Calculated properties

* rhombohedral LaAlO₃, tungsten-on-lanthanum substitution, 1 in 8: PBEsol length of lattice vector a 5.346 Å, lattice parameter c 13.09 Å, average of the 12 shortest interatomic distances from the doping site 2.603 Å, relative change in volume per atom 0.054 %